Computed values

| Crystal | Space group | Case | Theory | Computed bandgap [eV] |
|---|---|---|---|---|
| CoPt₃Si₄ | Pm, No. 6 | (001) biaxial strain, ε = +1.5% | GGA-PBEsol | 0.00 |
| LaAgSn₂O₆ | P4/mmm, No. 123 | under 8 GPa pressure | r²SCAN | 2.12 |